Calculations on TiRh₈ [I4/mmm, No. 139] with PET-OMAD-S (machine-learned potential) yield a lowest optical phonon at the zone centre (negative if imaginary) of 141.7 cm⁻¹.

With PET-MAD-S 1.6 (machine-learned potential), we obtain for SrPdP [P6₃/mmc, No. 194] a lowest optical phonon at the zone centre (negative if imaginary) of 70.77 cm⁻¹.

Calculations on BaRh₂In₅ [Immm, No. 71] with DFT (PBEsol) yield a lowest optical phonon at the zone centre (negative if imaginary) of 44.36 cm⁻¹.

With EAM (force field), we obtain for Ta7Mo [I4/mmm] a lowest optical phonon at the zone centre (negative if imaginary) of 96.05 cm⁻¹.

With DFT (PBEsol), we obtain for La₆ZnBi₂ [P6̄2m, No. 189] a lowest optical phonon at the zone centre (negative if imaginary) of 27.47 cm⁻¹.

With DFT (PBEsol), we obtain for PtNi3Cu2Al4 [P3m1] a lowest optical phonon at the zone centre (negative if imaginary) of 74.73 cm⁻¹.

With DFT (PBEsol), we obtain for BaZnAl₃ [I4̄m2, No. 119] a lowest optical phonon at the zone centre (negative if imaginary) of 78.24 cm⁻¹.

Calculations on RuIrPd [P3m1, No. 156] with DFT (PBEsol) yield a lowest optical phonon at the zone centre (negative if imaginary) of 58.24 cm⁻¹.

Calculations on Fe₃PtNi₃ [I4mm, No. 107] with PET-OMat-S (machine-learned potential) (remark: doubtful: it relaxed to a cell whose proportions differ from the given one's by over 8%) yield a lowest optical phonon at the zone centre (negative if imaginary) of 72.65 cm⁻¹.

Calculations on Ir₄Ni [R3̄m, No. 166] with DFT (PBEsol) yield a lowest optical phonon at the zone centre (negative if imaginary) of 69.58 cm⁻¹.

Calculations on Ba3Ga2 [C2/c] with PET-OMat-S (machine-learned potential) yield a lowest optical phonon at the zone centre (negative if imaginary) of 35.92 cm⁻¹.

With DFT (PBEsol), we obtain for Fe₅Si [Cmmm, No. 65] a lowest optical phonon at the zone centre (negative if imaginary) of 126.2 cm⁻¹.